Simulation summary

Q: What does TASK give for O_i near the a-SiO2/a-InGaZnO4 interface (in the amorphous InGaZnO4 layer, 6.2 Å away from interface 2, +2 state bound to 1 In + 1 O + 1 Zn, -2 state to 2 Ga + 1 In + 1 Zn) (remark: one site in one model; the glass itself may hold the carrier; includes a wider rearrangement of the stack; the defect moves or rebonds away from this site; not converged with the cell's size; its depth differs with its charge; the same calculation in HSE06 missed its lab check)?
A: The thermodynamic charge-state transition energy (0/-2) measured from the valence band top of amorphous InGaZnO4 is 0.92 eV.

Q: What does HSE06 hybrid DFT give for V_O + H near the interface of a-Al2O3 on a-InGaZnO4 (in the amorphous InGaZnO4, 1.5 Å away from interface 1) (remark: one site in one model; one charge is only metastable; the glass itself may hold the carrier; the passivant doesn't stay bonded at the defect; a nearby site is lower; a lower state of another sort isn't counted; this method missed its lab check)?
A: The thermodynamic charge-state transition energy (+3/+1) measured from the valence band top of amorphous InGaZnO4 is 2.68 eV.

Task: estimate the TASK result for an O vacancy with added F near the interface of amorphous HfO2 on amorphous InGaZnO4 (1.0 Å into the amorphous InGaZnO4 from interface 1) (remark: one site in one model; one charge is only metastable; includes a wider rearrangement of the stack; the same calculation in HSE06 missed its lab check).
Answer: thermodynamic charge-state transition energy (+1/0) measured from the valence band top of amorphous InGaZnO4 3.94 eV